Relaxed structures from a DFT study of a Si dangling bond (backed by three O) near the interface of SiO2 on Si0.5Ge0.5(001) strained to Si

They can include metastable forms and reference structures, such as a clean host or a free molecule. Learned potentials proposed many of the starting structures, and made any amorphous part.

A reaction's end (FGe44H7O69Si89), relaxed in r2SCAN:
210
Lattice="10.8886 0 0 0 10.8886 0 0.5626 0.159 30.5215" pbc="T T T"
O 2.897 8.175 0.123
O 8.402 2.693 0.27
Si 4.404 4.191 0.627
Si 1.714 7.114 0.578
Si 3.975 9.327 0.632
Si 1.29 1.201 0.653
Si 7.314 1.561 0.771
Si 7.492 7.349 0.797
Si 9.111 9.111 0.78
Si 9.464 3.807 0.868
Si 2.804 5.419 1.874
Ge 5.721 2.812 2.03
Si 8.316 5.503 2.025
Ge 0.143 8.244 1.954
Ge 5.618 8.227 1.982
Si 2.812 10.886 1.97
Si 8.275 10.835 2.148
Ge 0.124 2.615 2.159
Ge 4.215 1.397 3.341
Ge 4.205 6.766 3.332
Si 1.541 4.079 3.384
Ge 9.726 6.805 3.436
Si 1.5 9.564 3.418
Si 7.017 4.158 3.48
Si 6.878 9.561 3.507
Ge 9.633 1.276 3.57
Si 2.874 8.185 4.748
Si 2.896 2.771 4.786
Ge 0.178 5.393 4.848
Ge 5.559 5.431 4.845
Si 8.316 8.201 4.805
Si 8.324 2.768 4.862
Ge 0.158 10.812 4.931
Ge 5.521 10.91 4.873
Ge 1.558 1.388 6.226
Si 4.198 4.083 6.246
Ge 1.571 6.817 6.216
Ge 6.981 6.828 6.228
Si 4.153 9.518 6.225
Ge 6.963 1.397 6.252
Si 9.667 4.073 6.261
Si 9.622 9.491 6.28
Si 2.872 5.425 7.647
Si 8.305 5.412 7.627
Ge 0.153 8.169 7.648
Ge 5.58 8.218 7.635
Si 2.841 10.858 7.636
Si 8.293 10.869 7.648
Ge 0.164 2.746 7.667
Ge 5.589 2.774 7.666
Ge 4.185 1.359 9.024
Ge 9.653 6.768 9.04
Ge 9.638 1.352 9.069
Si 1.551 4.083 9.059
Si 6.989 4.098 9.067
Ge 4.209 6.812 9.063
Si 1.514 9.53 9.054
Si 6.953 9.55 9.057
Si 8.302 8.171 10.401
Si 2.891 2.747 10.452
Si 8.31 2.757 10.478
Ge 5.607 5.422 10.478
Ge 11.037 5.382 10.461
Si 2.859 8.21 10.457
Ge 11.026 10.844 10.483
Ge 5.556 10.891 10.455
Si 9.599 9.481 11.824
Ge 1.565 1.359 11.86
Ge 6.918 1.403 11.88
Si 4.225 4.074 11.873
Si 9.668 4.066 11.892
Ge 1.545 6.78 11.851
Ge 7.011 6.816 11.876
Si 4.175 9.571 11.865
Ge 10.961 8.114 13.216
Ge 5.59 8.244 13.21
Si 8.221 10.803 13.179
Ge 11.074 2.727 13.274
Si 2.913 5.412 13.263
Si 8.345 5.416 13.294
Si 2.868 10.888 13.329
Ge 5.566 2.795 13.377
Ge 9.607 1.243 14.508
Ge 4.272 6.848 14.634
Si 1.461 9.439 14.56
Si 1.597 4.075 14.664
Si 7.025 4.145 14.749
Si 6.921 9.537 14.68
Ge 4.177 1.396 14.828
Ge 9.647 6.776 14.771
Si 10.938 10.715 15.865
Si 8.381 2.655 15.972
Si 2.804 8.165 15.974
Ge 11.132 5.38 16.106
Ge 5.82 5.703 16.129
Si 8.273 8.233 16.092
Si 3.029 2.991 16.228
Ge 5.623 10.887 16.181
O 1.088 0.89 16.558
Si 10.086 3.598 17.26
Si 7.323 1.162 17.425
Si 4.238 4.597 17.371
Si 1.833 6.578 17.407
Si 3.982 9.603 17.359
Si 9.447 9.749 17.383
Si 0.814 1.987 17.721
O 2.306 2.643 17.719
Ge 6.951 7.171 17.782
O 3.072 5.631 17.919
O 8.419 10.925 17.922
H 3.069 10.553 18.055
H 9.652 3.987 18.614
O 6.817 2.005 18.729
O 5.021 3.972 18.656
O 1.119 7.205 18.73
O 10.004 8.958 18.713
Si 5.339 8.542 18.883
O 0.354 1.158 19.035
Si 6.33 3.395 19.4
O 7.552 4.47 19.447
O 9.605 6.408 19.481
Si 10.647 7.664 19.463
Si 8.023 6.023 19.669
O 5.957 9.82 19.735
O 4.728 7.519 20.02
Si 10.946 1.199 20.62
O 5.862 3.079 20.899
O 9.353 1.137 20.969
O 11.053 8.125 20.96
O 0.681 2.577 21.153
Si 5.667 10.37 21.236
O 4.674 0.75 21.302
O 7.76 6.331 21.259
O 0.734 10.756 21.268
O 3.272 2.918 21.517
Si 4.552 7.643 21.63
Si 4.734 2.305 21.75
O 1.63 4.942 21.826
Si 10.965 9.423 21.922
O 7.067 10.855 21.854
Si 1.795 3.327 22.039
O 3.022 7.273 21.997
Si 8.619 0.244 22.118
O 4.965 9.155 22.059
O 9.39 9.712 22.193
O 5.489 6.602 22.424
Si 6.994 6.082 22.673
Si 2.313 6.05 22.784
O 6.996 4.52 23.125
O 5.221 2.495 23.286
O 0.825 9.133 23.319
O 8.749 1.016 23.525
O 1.51 2.855 23.558
O 3.452 5.245 23.608
O 1.26 6.612 23.862
O 7.608 6.941 23.902
Si 6.21 3.487 24.106
H 1.97 3.277 24.29
Si 0.622 7.979 24.436
O 9.948 7.728 24.646
Si 8.122 1.227 24.991
O 7.214 2.568 24.977
O 5.336 4.367 25.149
Si 3.93 5.15 25.137
Si 8.546 7.204 25.193
O 7.24 10.803 25.398
O 2.754 4.259 25.831
O 4.08 6.61 25.797
O 1.286 8.384 25.83
O 9.367 1.464 25.999
O 8.745 5.809 26.013
O 7.949 8.353 26.176
O 5.438 8.887 26.216
H 2.542 10.502 26.189
Si 6.904 9.573 26.41
O 0.815 2.675 26.71
Si 4.544 7.708 26.902
Si 2.017 9.345 26.918
Si 2.081 3.583 27.126
Si 10.186 2.233 27.153
O 9.394 3.616 27.497
Si 9.016 5.202 27.49
O 3.229 8.418 27.526
O 3.235 2.621 27.782
O 5.36 4.215 27.909
O 6.973 10.215 27.901
O 5.43 6.89 28.005
O 0.892 9.792 28.005
H 3.029 1.076 28.148
O 10.265 6.029 28.149
O 1.705 4.742 28.167
O 5.494 1.516 28.299
O 7.659 5.415 28.345
O 10.359 1.166 28.363
Si 4.676 2.885 28.527
F 3.07 0.229 28.578
Si 6.07 5.522 28.596
Si 6.252 0.254 29.012
Si 0.631 5.552 29.067
Si 10.966 10.708 29.062
O 9.823 9.757 29.72
O 1.449 6.758 29.765
H 7.76 7.297 29.883
O 5.263 10.2 29.873
O 7.359 0.939 29.959
O 4.417 3.204 30.09
H 2.392 2.284 30.174
O 10.92 4.531 30.151
O 5.778 5.434 30.196
O 0.92 0.279 30.367

A reaction's end (FGe44H7O69Si89), relaxed in r2SCAN:
210
Lattice="10.8886 0 0 0 10.8886 0 0.5626 0.159 30.5215" pbc="T T T"
O 2.861 8.151 0.139
O 8.379 2.655 0.252
Si 4.398 4.139 0.639
Si 1.691 7.074 0.592
Si 3.934 9.312 0.627
Si 1.32 1.228 0.709
Si 7.282 1.531 0.766
Si 9.448 3.77 0.839
Si 7.499 7.339 0.764
Si 9.134 9.095 0.758
Si 2.799 5.386 1.874
Ge 5.619 8.221 1.945
Si 8.313 5.485 1.996
Ge 0.138 8.222 1.967
Si 2.812 10.869 2.007
Ge 5.722 2.79 2.053
Si 8.276 10.814 2.126
Ge 0.103 2.62 2.177
Ge 4.204 6.757 3.31
Ge 4.218 1.38 3.363
Si 1.531 4.073 3.397
Ge 9.711 6.782 3.431
Si 1.49 9.545 3.433
Si 7.022 4.152 3.476
Si 6.875 9.544 3.489
Ge 9.619 1.257 3.565
Si 2.876 8.168 4.746
Si 2.888 2.758 4.792
Ge 5.556 5.428 4.834
Si 8.305 8.184 4.797
Si 8.321 2.758 4.86
Ge 0.171 5.388 4.854
Ge 0.146 10.801 4.933
Ge 5.53 10.891 4.876
Ge 1.549 1.377 6.228
Si 4.194 4.078 6.239
Ge 1.568 6.81 6.217
Ge 6.974 6.818 6.226
Si 4.154 9.504 6.223
Ge 6.962 1.389 6.252
Si 9.664 4.061 6.263
Si 9.611 9.478 6.275
Si 2.87 5.418 7.645
Si 8.301 5.404 7.623
Ge 0.149 8.163 7.644
Ge 5.577 8.208 7.637
Si 2.839 10.848 7.631
Si 8.29 10.861 7.647
Ge 0.161 2.738 7.669
Ge 5.584 2.769 7.66
Ge 4.18 1.354 9.019
Ge 9.649 6.762 9.035
Si 1.509 9.524 9.05
Ge 9.635 1.344 9.068
Si 1.548 4.078 9.058
Si 6.984 4.092 9.063
Ge 4.205 6.804 9.062
Si 6.949 9.545 9.056
Si 2.888 2.742 10.45
Si 8.301 8.168 10.398
Si 8.306 2.752 10.474
Ge 5.604 5.416 10.476
Ge 11.034 5.38 10.457
Si 2.856 8.207 10.453
Ge 11.025 10.84 10.481
Ge 5.553 10.89 10.451
Ge 1.541 6.779 11.847
Si 9.596 9.479 11.822
Ge 1.561 1.356 11.858
Ge 6.915 1.402 11.877
Si 4.223 4.069 11.871
Si 9.664 4.064 11.886
Ge 7.008 6.815 11.872
Si 4.17 9.57 11.858
Ge 10.961 8.116 13.212
Ge 5.588 8.247 13.202
Si 8.22 10.805 13.178
Ge 11.069 2.726 13.268
Si 2.911 5.413 13.256
Si 8.343 5.415 13.289
Si 2.866 10.887 13.325
Ge 5.563 2.792 13.378
Ge 9.603 1.248 14.508
Ge 4.271 6.851 14.624
Si 1.46 9.443 14.558
Si 1.593 4.076 14.654
Si 7.023 4.147 14.745
Si 6.914 9.541 14.677
Ge 4.175 1.392 14.828
Ge 9.645 6.779 14.762
Si 10.938 10.721 15.863
Si 8.374 2.658 15.973
Si 2.807 8.168 15.968
Ge 11.131 5.384 16.094
Ge 5.821 5.713 16.119
Si 8.27 8.238 16.08
Si 3.025 2.995 16.216
Ge 5.617 10.885 16.189
O 1.087 0.886 16.571
Si 10.084 3.606 17.248
Si 7.318 1.165 17.432
Si 4.239 4.6 17.353
Si 1.837 6.577 17.392
Si 3.979 9.594 17.371
Si 9.443 9.753 17.371
Si 0.811 2.001 17.716
O 2.305 2.654 17.709
Ge 6.954 7.182 17.773
O 3.076 5.633 17.908
O 8.418 10.928 17.92
H 3.062 10.544 18.061
O 5.025 3.966 18.629
H 9.663 3.995 18.606
O 6.819 2.004 18.743
O 1.125 7.207 18.714
O 10.006 8.958 18.694
Si 5.355 8.551 18.896
O 11.23 1.201 19.042
Si 6.334 3.409 19.388
O 7.561 4.479 19.411
Si 10.651 7.666 19.443
O 9.612 6.41 19.467
Si 8.028 6.03 19.651
O 5.962 9.852 19.723
O 4.797 7.526 20.062
Si 10.946 1.247 20.63
O 5.863 3.143 20.895
O 11.064 8.138 20.934
O 9.356 1.2 20.997
O 0.697 2.622 21.155
O 7.758 6.33 21.238
Si 5.662 10.432 21.212
O 4.674 0.817 21.25
O 0.715 10.784 21.254
O 3.276 2.987 21.54
Si 4.737 2.36 21.744
Si 4.601 7.69 21.668
O 7.055 10.927 21.835
O 1.616 4.995 21.899
Si 10.939 9.443 21.881
O 3.076 7.29 22.021
Si 8.612 0.268 22.109
Si 1.793 3.372 22.067
O 4.954 9.231 22.051
O 9.355 9.717 22.112
O 5.565 6.715 22.515
Si 7.057 6.125 22.691
Si 2.36 6.088 22.833
O 7.016 4.566 23.152
O 5.246 2.529 23.274
O 0.767 9.162 23.289
H 3.262 10.852 23.498
O 8.764 0.959 23.554
O 1.494 2.867 23.569
O 3.499 5.25 23.622
H 2.825 0.468 23.821
O 1.371 6.704 23.948
O 7.793 6.97 23.863
Si 6.236 3.505 24.109
H 1.967 3.249 24.316
Si 0.7 8.074 24.472
O 10.077 7.745 24.861
Si 8.114 1.204 25.005
O 7.241 2.567 24.956
O 5.367 4.365 25.174
Si 3.942 5.111 25.16
Si 8.618 7.215 25.234
O 7.205 10.8 25.422
O 2.772 4.19 25.813
O 4.049 6.564 25.848
O 1.45 8.668 25.759
O 9.343 1.425 26.031
O 8.726 5.803 26.038
O 7.962 8.361 26.182
O 5.446 8.823 26.206
Si 6.889 9.554 26.419
F 2.901 10.696 26.472
O 0.785 2.675 26.663
Si 4.569 7.656 26.924
Si 2.159 9.405 26.992
Si 10.183 2.223 27.149
Si 2.061 3.554 27.119
O 9.387 3.6 27.501
Si 8.992 5.178 27.509
O 3.278 8.39 27.586
O 3.146 2.623 27.862
O 5.309 4.165 27.93
O 6.924 10.171 27.924
O 5.447 6.844 28.026
O 1.646 4.777 28.082
O 1.081 9.898 28.078
O 10.207 6.03 28.197
O 5.418 1.466 28.259
O 10.382 1.172 28.376
O 7.631 5.342 28.361
Si 4.598 2.829 28.531
Si 6.045 5.453 28.61
Si 6.173 0.232 28.999
Si 0.604 5.527 29.058
Si 11.028 10.749 29.087
O 9.906 9.748 29.703
O 1.42 6.721 29.782
O 5.102 10.216 29.818
H 7.762 7.277 29.853
O 7.263 0.899 29.983
O 4.45 3.128 30.119
O 10.929 4.46 30.123
H 2.449 2.292 30.233
O 5.762 5.391 30.213
O 0.978 0.31 30.387

A reaction's end (FGe44H7O69Si89), relaxed in r2SCAN:
210
Lattice="10.8886 0 0 0 10.8886 0 0.5626 0.159 30.5215" pbc="T T T"
O 2.869 8.163 0.139
O 8.381 2.674 0.249
Si 4.402 4.148 0.635
Si 1.694 7.091 0.59
Si 3.942 9.323 0.626
Si 1.326 1.238 0.708
Si 9.145 9.11 0.739
Si 7.286 1.547 0.757
Si 9.453 3.786 0.834
Si 7.508 7.354 0.756
Si 2.8 5.397 1.868
Ge 5.626 8.23 1.94
Ge 5.726 2.801 2.05
Si 8.318 5.499 1.991
Ge 0.141 8.238 1.964
Si 2.818 10.88 2.006
Si 8.281 10.824 2.111
Ge 0.108 2.633 2.171
Ge 4.208 6.767 3.304
Ge 4.223 1.391 3.36
Si 1.534 4.084 3.393
Ge 9.716 6.795 3.426
Si 1.493 9.557 3.431
Si 7.026 4.164 3.471
Si 6.882 9.556 3.481
Ge 9.621 1.267 3.555
Si 2.878 8.177 4.741
Si 2.89 2.768 4.787
Ge 0.172 5.397 4.849
Ge 5.558 5.436 4.829
Si 8.308 8.195 4.792
Si 8.324 2.767 4.853
Ge 0.146 10.812 4.928
Ge 5.535 10.899 4.869
Ge 1.55 1.386 6.223
Ge 6.965 1.397 6.245
Si 4.196 4.087 6.235
Ge 1.57 6.818 6.212
Ge 6.975 6.827 6.22
Si 4.156 9.512 6.217
Si 9.665 4.069 6.257
Si 9.612 9.487 6.27
Si 2.869 5.424 7.64
Si 8.3 5.41 7.618
Ge 0.149 8.171 7.638
Ge 5.577 8.215 7.632
Si 2.84 10.856 7.625
Si 8.29 10.868 7.642
Ge 0.161 2.745 7.664
Ge 5.585 2.775 7.655
Ge 4.181 1.36 9.014
Ge 9.649 6.769 9.029
Si 1.509 9.531 9.044
Ge 9.634 1.351 9.063
Si 1.547 4.085 9.053
Si 6.983 4.098 9.057
Ge 4.204 6.811 9.057
Si 6.948 9.551 9.052
Si 2.886 2.747 10.444
Si 2.852 8.211 10.448
Si 8.299 8.172 10.393
Ge 5.551 10.894 10.447
Si 8.304 2.757 10.469
Ge 5.601 5.42 10.47
Ge 11.031 5.385 10.453
Ge 11.022 10.844 10.475
Ge 1.537 6.784 11.843
Si 9.594 9.483 11.818
Ge 1.559 1.36 11.851
Ge 6.913 1.405 11.874
Si 4.219 4.074 11.866
Si 9.66 4.069 11.88
Ge 7.005 6.818 11.866
Si 4.166 9.573 11.853
Ge 10.956 8.119 13.211
Ge 5.582 8.247 13.196
Si 8.218 10.808 13.175
Ge 11.066 2.729 13.26
Si 2.907 5.416 13.251
Si 8.338 5.417 13.284
Si 2.861 10.89 13.319
Ge 5.559 2.795 13.372
Ge 9.605 1.25 14.504
Si 1.586 4.079 14.647
Ge 4.266 6.852 14.621
Si 1.455 9.447 14.555
Si 7.017 4.149 14.741
Si 6.907 9.541 14.669
Ge 4.169 1.394 14.821
Ge 9.637 6.778 14.759
Si 10.931 10.719 15.865
Si 8.37 2.658 15.965
Si 2.801 8.169 15.965
Ge 11.123 5.381 16.091
Ge 5.812 5.709 16.118
Si 8.253 8.232 16.075
Si 3.018 2.997 16.209
Ge 5.61 10.884 16.18
O 1.075 0.869 16.601
Si 10.076 3.601 17.247
Si 7.31 1.163 17.419
Si 4.229 4.598 17.352
Si 1.827 6.578 17.386
Si 3.972 9.599 17.366
Si 9.427 9.747 17.359
Si 0.807 2.003 17.728
O 2.298 2.659 17.701
Ge 6.934 7.182 17.773
O 3.066 5.632 17.904
O 8.41 10.929 17.911
H 3.056 10.553 18.052
O 5.006 3.962 18.636
H 9.648 3.991 18.602
O 6.805 2.001 18.728
O 1.112 7.207 18.706
O 9.99 8.953 18.684
Si 5.331 8.545 18.898
O 0.366 1.236 19.082
Si 6.321 3.4 19.382
O 7.543 4.474 19.408
O 9.595 6.394 19.429
Si 10.629 7.656 19.427
Si 8.013 6.024 19.641
O 5.944 9.831 19.743
O 4.753 7.513 20.047
Si 10.95 1.19 20.661
O 5.863 3.115 20.892
O 11.011 8.102 20.928
O 9.358 1.119 21.005
O 7.767 6.326 21.233
Si 5.669 10.38 21.248
O 0.735 10.719 21.24
O 4.703 0.781 21.32
O 0.679 2.535 21.291
O 3.28 2.934 21.536
Si 4.572 7.649 21.656
Si 4.756 2.336 21.761
O 1.605 4.932 21.944
Si 10.969 9.389 21.908
O 7.081 10.82 21.869
O 3.051 7.236 22.019
Si 1.819 3.323 22.097
O 4.934 9.18 22.064
Si 8.628 0.223 22.157
O 9.41 9.698 22.239
O 5.546 6.661 22.476
Si 7.051 6.113 22.679
Si 2.353 6.045 22.858
O 7.033 4.554 23.144
O 0.884 9.042 23.246
O 5.242 2.545 23.292
O 8.731 1.007 23.556
O 1.622 2.843 23.648
O 3.513 5.214 23.626
O 7.744 6.972 23.865
O 1.375 6.621 23.999
Si 6.244 3.518 24.121
H 1.086 1.437 24.236
H 2.071 3.327 24.359
Si 0.712 8.022 24.476
F 0.796 0.598 24.578
O 10.057 7.737 24.773
Si 8.106 1.22 25.022
O 7.228 2.58 24.986
O 5.39 4.396 25.183
Si 3.958 5.126 25.17
Si 8.612 7.223 25.211
O 7.201 10.809 25.42
O 2.79 4.196 25.823
O 4.049 6.585 25.836
O 1.409 8.591 25.796
O 8.738 5.818 26.027
O 9.314 1.447 26.065
O 7.98 8.374 26.171
O 5.458 8.832 26.201
Si 6.9 9.559 26.417
H 2.86 10.608 26.363
O 0.778 2.717 26.662
Si 4.561 7.678 26.923
Si 2.17 9.451 26.932
Si 2.06 3.576 27.131
Si 10.182 2.244 27.158
O 9.388 3.623 27.509
Si 8.992 5.199 27.503
O 3.28 8.423 27.573
O 3.139 2.627 27.864
O 5.304 4.173 27.927
O 6.931 10.178 27.922
O 5.435 6.852 28.02
O 1.11 9.959 28.05
O 1.66 4.804 28.09
O 5.408 1.467 28.248
O 10.208 6.05 28.194
O 7.626 5.366 28.346
O 10.397 1.208 28.393
Si 4.597 2.835 28.53
Si 6.04 5.465 28.603
Si 6.179 0.242 28.993
Si 0.604 5.551 29.056
Si 11.049 10.769 29.074
O 9.928 9.759 29.685
O 1.416 6.745 29.785
H 7.765 7.284 29.848
O 5.114 10.228 29.82
O 7.266 0.926 29.968
O 4.456 3.131 30.118
O 10.933 4.479 30.119
H 2.455 2.3 30.231
O 5.764 5.399 30.207
O 0.986 0.317 30.392

A reaction's end (FGe44H7O69Si89), relaxed in r2SCAN:
210
Lattice="10.8886 0 0 0 10.8886 0 0.5626 0.159 30.5215" pbc="T T T"
O 2.863 8.15 0.138
O 8.377 2.658 0.255
Si 4.392 4.137 0.636
Si 1.69 7.075 0.589
Si 3.934 9.312 0.626
Si 1.313 1.229 0.708
Si 9.133 9.095 0.749
Si 7.281 1.532 0.766
Si 9.445 3.774 0.84
Si 7.497 7.34 0.761
Si 2.797 5.388 1.872
Ge 5.618 8.222 1.944
Ge 5.717 2.789 2.049
Si 8.309 5.487 1.996
Ge 0.136 8.223 1.962
Si 2.809 10.87 2.002
Si 8.277 10.813 2.121
Ge 0.107 2.629 2.175
Ge 4.204 6.758 3.308
Ge 4.215 1.379 3.36
Si 1.532 4.077 3.398
Ge 9.71 6.784 3.428
Si 1.487 9.545 3.429
Si 7.018 4.152 3.472
Si 6.876 9.546 3.486
Ge 9.621 1.259 3.558
Si 2.875 8.17 4.743
Si 2.887 2.759 4.79
Ge 5.555 5.428 4.832
Si 8.305 8.186 4.795
Si 8.321 2.758 4.855
Ge 0.169 5.391 4.853
Ge 0.145 10.803 4.929
Ge 5.529 10.892 4.872
Ge 1.549 1.377 6.226
Ge 6.962 1.389 6.248
Si 4.194 4.079 6.238
Ge 1.568 6.812 6.215
Ge 6.974 6.819 6.223
Si 4.153 9.505 6.22
Si 9.663 4.061 6.259
Si 9.611 9.479 6.272
Si 2.869 5.418 7.642
Si 8.3 5.404 7.621
Ge 0.149 8.165 7.642
Ge 5.577 8.209 7.634
Si 2.839 10.849 7.629
Si 8.289 10.861 7.644
Ge 0.16 2.739 7.666
Ge 5.585 2.769 7.657
Ge 4.181 1.354 9.016
Ge 9.649 6.763 9.032
Si 1.51 9.525 9.048
Ge 9.634 1.345 9.066
Si 1.548 4.078 9.055
Si 6.984 4.092 9.06
Ge 4.205 6.805 9.06
Si 6.949 9.545 9.054
Si 2.889 2.743 10.447
Si 8.301 8.168 10.395
Ge 5.554 10.89 10.449
Si 8.306 2.752 10.472
Ge 5.604 5.417 10.473
Ge 11.034 5.381 10.455
Si 2.856 8.207 10.451
Ge 11.025 10.841 10.478
Ge 1.541 6.78 11.845
Si 9.597 9.48 11.819
Ge 1.562 1.356 11.855
Ge 6.916 1.402 11.876
Si 4.223 4.07 11.868
Si 9.664 4.065 11.883
Ge 7.008 6.814 11.869
Si 4.171 9.57 11.856
Ge 10.962 8.117 13.211
Ge 5.588 8.246 13.2
Si 8.222 10.805 13.177
Ge 11.07 2.727 13.264
Si 2.912 5.414 13.253
Si 8.343 5.415 13.286
Si 2.867 10.887 13.323
Ge 5.563 2.793 13.375
Ge 9.608 1.247 14.506
Si 1.593 4.076 14.649
Ge 4.271 6.851 14.623
Si 1.461 9.444 14.557
Si 7.022 4.147 14.743
Si 6.915 9.54 14.674
Ge 4.175 1.392 14.825
Ge 9.644 6.778 14.759
Si 10.938 10.719 15.865
Si 8.375 2.657 15.967
Si 2.808 8.168 15.968
Ge 11.132 5.384 16.09
Ge 5.821 5.712 16.118
Si 8.267 8.234 16.079
Si 3.026 2.997 16.212
Ge 5.618 10.884 16.185
O 1.085 0.878 16.587
Si 10.082 3.607 17.243
Si 7.32 1.163 17.426
Si 4.24 4.599 17.351
Si 1.837 6.577 17.39
Si 3.981 9.596 17.37
Si 9.442 9.748 17.367
Si 0.811 2.006 17.718
O 2.304 2.659 17.704
Ge 6.951 7.181 17.774
O 3.075 5.63 17.907
O 8.42 10.926 17.917
H 3.064 10.548 18.058
O 5.024 3.963 18.629
H 9.661 3.997 18.601
O 6.82 2.003 18.735
O 1.122 7.201 18.713
O 10.007 8.955 18.692
Si 5.353 8.551 18.897
O 11.239 1.228 19.061
Si 6.335 3.404 19.384
O 7.559 4.476 19.41
Si 10.649 7.662 19.442
O 9.608 6.407 19.464
Si 8.024 6.027 19.651
O 5.961 9.845 19.731
O 4.785 7.521 20.053
Si 10.936 1.235 20.642
O 5.867 3.129 20.89
O 11.059 8.126 20.935
O 9.345 1.188 20.996
O 4.666 0.808 21.245
O 0.685 2.595 21.22
O 7.757 6.324 21.24
Si 5.651 10.421 21.221
O 0.705 10.77 21.254
O 3.279 2.988 21.506
Si 4.738 2.348 21.736
Si 4.59 7.681 21.66
O 7.043 10.921 21.849
O 1.592 4.978 21.945
Si 10.931 9.428 21.886
O 3.064 7.272 22.006
Si 8.603 0.254 22.11
Si 1.813 3.367 22.061
O 4.947 9.215 22.052
O 9.345 9.704 22.108
O 5.552 6.698 22.501
Si 7.046 6.119 22.689
Si 2.357 6.091 22.848
O 7.01 4.561 23.152
O 5.232 2.533 23.266
O 0.756 9.151 23.293
O 8.772 0.948 23.553
O 1.614 2.833 23.597
O 3.5 5.246 23.623
H 2.283 1.336 23.867
O 7.768 6.967 23.867
F 2.801 0.549 23.953
O 1.381 6.707 23.968
Si 6.228 3.497 24.105
H 1.961 3.363 24.331
Si 0.693 8.076 24.488
O 10.064 7.725 24.84
O 7.236 2.556 24.944
Si 8.114 1.196 25.001
O 5.359 4.348 25.178
Si 3.945 5.111 25.163
Si 8.607 7.208 25.23
O 7.209 10.793 25.422
O 2.752 4.201 25.803
O 4.061 6.56 25.848
O 1.415 8.662 25.788
O 9.343 1.428 26.027
O 8.716 5.796 26.035
O 7.961 8.355 26.184
O 5.445 8.826 26.212
Si 6.89 9.55 26.421
H 2.882 10.629 26.462
O 0.783 2.672 26.655
Si 4.563 7.659 26.93
Si 2.183 9.451 26.971
Si 2.056 3.554 27.116
Si 10.18 2.222 27.15
O 9.387 3.6 27.498
Si 8.989 5.177 27.507
O 3.271 8.384 27.582
O 3.152 2.617 27.837
O 5.31 4.165 27.928
O 6.928 10.172 27.924
O 5.449 6.844 28.026
O 1.646 4.765 28.09
O 1.104 9.927 28.089
O 10.209 6.028 28.187
O 5.414 1.462 28.258
O 10.377 1.177 28.379
O 7.632 5.34 28.365
Si 4.597 2.829 28.525
Si 6.045 5.454 28.611
Si 6.176 0.231 28.999
Si 0.601 5.528 29.056
Si 11.028 10.75 29.088
O 9.903 9.742 29.692
O 1.42 6.719 29.781
O 5.106 10.215 29.818
H 7.757 7.275 29.852
O 7.264 0.905 29.979
O 4.436 3.131 30.111
O 10.92 4.465 30.121
H 2.44 2.274 30.213
O 5.76 5.388 30.213
O 0.944 0.317 30.412
